Computed values

Task: estimate the PET-OMat-S (machine-learned potential) result for TaNbC<sub>2</sub> in R-3m, No. 166 (ε<sub>biax</sub> = -1% in the (0001) plane).
Answer: mean atomic volume 11.2 Å3/atom

Q: What does DFT-PBE give for HfWN2 in P-6m2?
A: The mean atomic volume is 11.1 Å3/atom.

Q: What does DFT-r2SCAN give for zirconium aluminum gallium silicide (Zr10AlGaSi6) in P-31m, trigonal?
A: The mean atomic volume is 18.5 Å3/atom.

Task: estimate the DFT-PBE result for Ru3Co2Cu in Pm (-3% uniaxial strain along [010]).
Answer: mean atomic volume 12.5 Å3/atom

Q: What does GFN1-xTB (tight binding) give for wurtzite BeTe (ε<sub>biax</sub> = +1.5% in the (0001) plane)?
A: The mean atomic volume is 22.0 Å3/atom.

Task: estimate the DFT-PBE result for LiMg in P-6m2, No. 187 (ε<sub>biax</sub> = +1.5% in the (10-10) plane).
Answer: mean atomic volume 21.5 Å3/atom

Q: What does DFT-PBE give for vacancy-ordered double perovskite K<sub>2</sub>SnBr<sub>6</sub> in Fm-3m, No. 225?
A: The mean atomic volume is 35.5 Å3/atom.

Q: What does DFT-PBEsol give for AgAuCuIn in P3m1, No. 156?
A: The mean atomic volume is 16.9 Å3/atom.